Computed values

α-cristobalite GeO2 (P41212) by PBEsol -> ΔH_f -1.65 eV per atom; vs lab value: GeO2 (phase not stated): formation enthalpy = -128.6 kcal/mol (298 K)
Ca₂TiVO₆ (P4/mmm) by HSE03 (remark: doubtful) -> largest local magnetic moment (spin contribution) 0.780 μB
alpha-Ti3Au (Pm-3m) by EAM (force field) -> polycrystalline P-wave velocity 4.287 km/s, speed of sound (shear waves, polycrystal) 1.882 km/s, Debye characteristic temperature from elastic data 241.1 K
Ge₂Ga₂S₅ (P-3m1) by PBE (remark: doubtful: it includes the strain energy of another functional's geometry) -> ΔH_f -0.38 eV per atom
Sn₂Ge₇Pb₃ (P3m1) by MACE-MPA-0 (machine-learned potential) (remark: without LO-TO splitting) -> top zone-centre optical mode 237 cm^-1
Sb₂SeTe₂, free-standing 2D crystal by HSE06 -> EA 4.36 eV
TiMoN2 (P-3m1), +1.5% biaxial strain in the (0001) plane by PBE -> volume 10.1 Å³/atom
Ga5P2As2Sb (Imm2) by LDA -> volume 22.2 Å³/atom
Fe₂PtNi₉ (Cmmm), +1.6% uniaxial strain parallel to [100] by EAM (force field) -> total energy per atom referenced to zero strain 1.643 meV atom⁻¹, σ (uniaxial, tension positive) 2.848 GPa
ScGeSe₂I (I-4m2) by PBEsol -> lattice parameter along the a axis 4.214 Å, c 16.53 Å, density 4.552 g/cm3, mean nearest-neighbor separation 2.665 Å, distance from selenium to the closest atom in its first coordination shell 2.550 Å, d_max from Se to its first coordination shell 2.696 Å
Cd4Zn2S3Se3 (P3m1) by PBE+D3 (remark: doubtful: it includes the strain energy of another functional's geometry) -> ΔH_f -0.66 eV per atom
Tl₃AsSe₂S (Cm) by PBEsol -> lattice parameter along the a axis 7.271 Å, b 9.585 Å, c 6.086 Å, density 7.699 g/cm3, mean nearest-neighbor separation 2.650 Å, interaxial angle β in the conventional cell 116.8 deg
CoPtPd (P3m1) by PET-OMat-S (machine-learned potential) -> G_VRH 78.79 GPa, VRH Young's modulus 207.2 GPa, C11 324.8 GPa, C12 139.1 GPa, C13 109.5 GPa, C33 317.8 GPa
Sr₂HfZrO₆ (I4/m) by TPSS -> reciprocal of the direction-averaged inverse hole effective mass 2.313 mₑ
ordered GaP₀.₂₅As₀.₇₅ (Amm2), using the Al₄PAs₃ cell parameters by GFN1-xTB (tight binding) -> G_VRH 35.00 GPa, VRH Young's modulus 93.53 GPa, VRH Poisson's ratio 0.336, polycrystalline P-wave velocity 5.245 km/s, speed of sound (shear waves, polycrystal) 2.606 km/s, Debye characteristic temperature from elastic data 313.0 K
GaAsP₂Se₆ (P2₁), +2% (100) biaxial strain by PBEsol -> lattice parameter along the a axis 6.551 Å, b 7.572 Å, c 9.889 Å, density 4.608 g/cm3, mean nearest-neighbor separation 2.291 Å, distance from selenium to the closest atom in its first coordination shell 2.150 Å